formula & symmetry & method & result \\
\hline
thortveitite (Sc2Si2O7) & C2/m & PBEsol & heat of formation -3.27 eV/atom \\
CuNiAl3 & P3m1 & EAM (force field) & bulk modulus K 88 GPa \\